HSE06 ΔSCF on r²SCAN+rVV10 geometries predicts that a surface Hf atom (bonded to 5 O, and to Br of the adsorbate; 1.7 Å below the adsorbate-free surface's top heavy atom) beside reacted HBr (split into Br (on Hf) and H (on O)) on bare a-HfO2 (adsorbed at an areal density of 0.84/nm²) (remark: its lab check passed, but had no case like this; one small patch, and a learned potential made the glass; other products may be lower; less sure for a transition metal in a compound) has a XPS chemical shift of Hf 4f7/2 from the substrate component of 0.27 eV.